{"formula": "otherwise H-passivated Si(001)-(2×1) surface", "case": "band of the rock of SiH3 bonded to Si (2 modes per cell) at the reacting site after the step Si2H6(g) → Si2H5* + H* (at the two atoms of one dimer (bare Si and bare Ge)), 2.4 nm² surface cell", "xc": "rev-vdW-DF2", "remark": "not checked against measurements; the product may have lower forms", "infrared intensity (per cell, field normal to the surface) [km/mol]": 8.9}
{"formula": "the reaction cyclo[CCHCHCHCHCH]* → cyclo[CCCHCHCHCH]* + H* on Ru(10-11)", "xc": "optB88-vdW//rev-vdW-DF2", "remark": "the same calculation in rev-vdW-DF2 missed its lab check", "activation barrier from the adsorbed reactant [eV]": 0.51}
{"formula": "reaction Co(Cp)* → Co* + (Cp)* on Co/Si-terminated CoSi2(110)", "xc": "RPBE//rev-vdW-DF2", "remark": "this method puts whole depositions too far uphill", "reaction energy (each species adsorbed separately) [eV]": -0.49}
{"formula": "Mn/1H-WS2 free-standing monolayer with a four-S vacancy cluster made of two adjacent empty columns (one Mn atom)", "xc": "HSE06+rVV10 on r²SCAN+rVV10 geometries", "remark": "the same calculation in r2SCAN+rVV10 missed its lab check", "binding energy (at its deepest site, against the free atom, positive if bound) [eV]": 2.89, "energy relative to the free atom (at the transition state for passing through) [eV]": 0.54, "energy relative to an adatom on the pristine sheet (at its deepest site) [eV]": -2.56, "energy relative to an adatom on the pristine sheet (at the transition state for passing through) [eV]": 0.87}